Computed values

According to r²SCAN+rVV10, LiSrGa2AlN4 [P42/m, No. 84] has a ρ_calc of 4.91 g/cm³, an E_hull (compound itself excluded from the hull) of 16 meV per atom and a cohesive energy of 4.58 eV per atom.